DFT results

Within GGA-PBEsol, a (11$\bar{2}$0)-oriented rhombohedral InSbSnS surface [R3m] (thickness t = 7.1 Å) is found to have an electron affinity of 4.04 eV. a (11$\bar{2}$0)-oriented trigonal Ga$_3$AlPAs$_3$ surface [P3m1] (thickness t = 7.9 Å) was studied in GGA-PBEsol, where its electron affinity equals 3.94 eV. The (001) facet of indium gallium aluminum oxide (InGaAl2O6) [C2/c] (10.4 Å thin film) was studied in WC, where its electron affinity equals 5.32 eV. Within r²SCAN, the Y$_{Sc}$ defect in a sheet of ScSe$_2$ (1 in every 12 substituted) is found to have an electron affinity of 4.36 eV.